Calculated properties

r2SCAN predicts that an O atom (of a hydroxyl; neighbours Zn at 1.97 Å (which has 4 O), Zn at 2.05 Å (4 O), In at 2.23 Å (6 O); H at 0.988 Å; 0.99 Å from the defect) at interstitial H (charge +1; as a hydroxyl; nearest metals In at 2.3 Å, Zn at 2.4 Å, Zn at 2.4 Å, Ga at 2.7 Å and In at 2.8 Å) in InGaZnO₄ quenched into the amorphous state at 3 K ps⁻¹ (remark: not checked against measurements; a learned potential made the glass; includes a lasting rearrangement of the glass; without the cell's charged background, about 0.2 eV higher per unit of positive charge; with the core hole its sign may differ) has an initial-state O 1s binding-energy shift (relative to its element's mean in the defect-free film) of 0.63 eV and an initial-state O 1s binding-energy shift (relative to the same atom without the defect) of 1.55 eV.